Calculated properties

Compound; Space group; Case; Method; Remark; Result; measured
CdGePSb; #24; constrained to the CdGePAs lattice; r2SCAN meta-GGA; -; "mean NN distance 2.409 Å; mean distance between the antimony site and the 4 closest atoms 2.608 Å"; -
ordered Sn0.5Ge0.5S; #123; -; r2SCAN meta-GGA; -; "elastic constant C44 22.56 GPa; Hill-averaged Poisson ratio 0.258; aggregate compressional wave velocity VP 4.766 km/s; polycrystalline transverse sound velocity 2.722 km/s; Debye characteristic temperature from elastic data 320.7 K"; -
IrMn8; #139; -; DFT-LDA; "not the ground state; doubtful"; density of electronic states g(E) within roughly 0.2 eV on either side of the Fermi level 1.470 states/eV per atom; -
Ca2IrPdZn; #44; -; DFT (PBEsol); -; average volume per atom 20.2 Å3/atom; -
CrPt7; Fm-3m; -; OFR2; doubtful; degree of spin polarisation around EF 31.59 %; -
AlGeSb; #164; -; vdW-DF2; -; density of electronic states g(E) within roughly 0.2 eV on either side of the Fermi level 0.116 states/eV per atom; -
PtP; #166; -4.5% biaxial (0001) strain at constant perpendicular cell length; r2SCAN meta-GGA; -; "density of electronic states g(E) within roughly 0.2 eV on either side of the Fermi level 0.536 states/eV per atom; mean Fermi velocity ⟨vF⟩ 5.779 10⁵ m/s; strain-induced change in total energy 87.03 meV/atom; avg. in-plane stress (+ = tension) -21.21 GPa"; -
Fe2Co7; #162; -; MACE-MPA-0 (machine-learned potential); -; "elastic constant C44 49.96 GPa; Hill-averaged Poisson ratio 0.336; aggregate compressional wave velocity VP 5.132 km/s; polycrystalline transverse sound velocity 2.550 km/s; Debye characteristic temperature from elastic data 380.9 K"; -
Ge4SeTe3; Cm; -; GW (G₀W₀@r²SCAN); -; calculated minimum vertical band gap 0.846 eV; -
TlIF6; #166; -; WC; -; average volume per atom 18.6 Å3/atom; -
RbVN2; Fd-3m; -; DFT-LDA; -; average volume per atom 16.7 Å3/atom; -
Ta2MoSe4Te2; #187; -; DFT-LDA; -; density of electronic states g(E) within roughly 0.2 eV on either side of the Fermi level 0.724 states/eV per atom; -
BaSrRhGe; R3m; -3% biaxial strain in the (0001) plane; r2SCAN meta-GGA; doubtful; mean Fermi velocity ⟨vF⟩ 2.686 10⁵ m/s; -
Sr8NbRuO12; #148; -; DFT (PBEsol); -; magnetic moment per atom 0.05 μ_B/atom; -
gamma′-Ni3Al; Pm-3m; +2% biaxial strain in the (001) plane; OFR2; -; calculated bandgap energy 0.00 eV; unstrained Ni3Al (Cu3Au type, Pm-3m): band gap 0 eV (a metal, no gap)
K2NbCl2Br4; #12; 1.5 GPa; r2SCAN meta-GGA; -; "maximum first-shell K–neighbour separation r_max 3.634 Å; volume change -7.396 %"; -